Calculated properties

Crystal; Space group; System; Method; Remark; Calculated smallest direct gap [eV]; lab value
orthorhombic ordered Cd0.5Zn0.5F2; Cmmm; -; DFT-PBE; -; 2.979; -
As1 Ga1; -; (110) surface plane, 22.4 Å thick film; rSCAN; -; 0.915; bulk As1 Ga1 (zincblende, F-43m): band gap = 1.4 eV
InSb; -; (110) film, about 9 Å thick, with As for the outermost Sb; DFT-PBEsol; -; 0.631; -
zinc-blende GaN; F-43m; (110) surface plane, 8.0 Å thick film; HSE06@PBE; -; 2.644; bulk GaN (zincblende, F-43m): band gap = 3.3 eV (0 K)
γ-P3N5; Imm2; (100) surface plane, 5.2 Å thick film; PBE0@PBE; -; 4.023; -
rhombohedral In2O3; -; (0001) surface plane, 4.9 Å thick film; LAK; -; 1.687; bulk In2O3 (bixbyite, Ia-3): band gap = 2.9 eV
tetragonal ordered Mg2Si0.5Ge0.5; P4/mmm; (101) surface plane, 3.6 Å thick film; DFT-r2SCAN; -; 1.116; -
SnZnSe2; R3m; -; PBE0@PBE; -; 1.345; -
GeSi2; C2/c; (001) surface, 9.7 Å film, hydrogen-capped; HSE06@PBE; -; 1.558; -
trigonal Lu1 O3 Y1; P-3m1; -; DFT-PBE; -; 4.220; -
LiSbO2; P4mm; -; PBE0@PBE; doubtful: the step to a band edge, which was taken from another method's bands, may not hold here; 2.727; -
wurtzite MgTe; -; (10-10) surface plane, 7.9 Å thick film; HSE06@PBE; -; 3.308; bulk MgTe (β, wurtzite, P63mc): band gap = 3.49 eV (direct)